| crystal | space group | system | method | spin population summed over all Ca atoms [electrons] | spin population summed over all O atoms [electrons] | spin population summed over all Ta atoms [electrons] | spin population summed over all Zr atoms [electrons] |
|---|---|---|---|---|---|---|---|
| monoclinic ZrO2 | P21/c | Ca on Zr's site next to Ta on Zr's site, charge -2, spin 1/2, about C1 symmetry | PBEsol on HSE06 geometries | 0.00 | 0.28 | 0.46 | 0.26 |